First-principles data

Task: estimate the HSE result for neutral Cu on the Ga site (Cu_{Ga}) in tetragonal Cu9ZnGa2 in P4/mmm (48-site supercell, all Δμ = 0 relative to the elemental phases) (remark: doubtful: it includes the strain energy of another functional's geometry).
Answer: energy of formation 0.35 eV